Task: estimate the r2SCAN+rVV10 result for a-AlZrSiTaO$_{x}$ (Al:Zr:Si:Ta = 69:14:11:6) (remark: a learned potential made the glass).
Answer: mass density ρ$_{m}$ 3.894 g/cm3, elastic modulus 140.766 GPa, average cation coordination 4.862, average bond length 1.865 angstrom and formation energy E$_{f}$ -3.229 eV per atom

Q: What does r2SCAN give for W–Co–Si metallic glass (56 at.% W, 39 at.% Co and 5 at.% Si) (remark: a learned potential made the glass)?
A: The mass density ρ$_{m}$ is 15.328 g/cm3, the average number of nearest neighbors per atom is 12.503, the average bond length is 2.708 angstrom and the formation energy E$_{f}$ is 0.264 eV per atom.

Task: estimate the r2SCAN+rVV10 result for a-TiWNbO$_{x}$ (Ti:W:Nb = 66:22:12) (remark: a learned potential made the glass).
Answer: dens. 4.71 g/cm3

Q: What does r2SCAN+rVV10 give for amorphous Ge41S59 (remark: a learned potential made the glass)?
A: The dens. is 3.17 g/cm3.